First-principles data

DFT-r2SCAN gives an O atom (neighbours Ga at 1.89 Å (which has 4 O), In at 2.12 Å (3 O), In at 2.15 Å (5 O); 3.39 Å from the defect) at an O vacancy (charge 0; the missing O was bonded to 2 In and 2 Zn; nearest metals In at 1.5 Å, Zn at 2.3 Å, In at 2.3 Å, Zn at 3.3 Å and Ga at 3.4 Å) in low-density a-InGaZnO4 (ρ = 5.24 g/cm³) (remark: such values missed their lab check; a learned potential made the glass) a quadrupole coupling C_Q of ¹⁷O of 2.65 MHz and a field-gradient asymmetry η of 0.36.